DFT (PBEsol) gives InGa3Al2N6 (Cm) (+2% uniaxial strain along [010], other dimensions held) a CBM effective mass of 0.18 m0.
DFT-LDA gives rhombohedral CNTi2 (R-3m) (biaxial ε∥ = +2.25%, (0001) plane) a cell parameter a of 3.047 Å, a lattice constant c of 14.44 Å, a calculated density of 5.222 g/cm³, an average nearest-neighbor distance of 2.131 Å, a minimum first-shell coordination distance d_min of N of 2.133 Å and a maximum distance from N to its first-shell neighbors of 2.133 Å.
GFN1-xTB (tight binding) gives GeSi3 (P3m1) (-1% biaxial strain in the (10-10) plane) a minimum optical phonon frequency ω_min at the Γ point (imaginary modes negative) of 73.12 cm-1.
PBE+rVV10L predicts that a sheet of TaMoSe4 (+1.2% biaxial strain in its plane) has an E_vac − EF of 5.47 eV.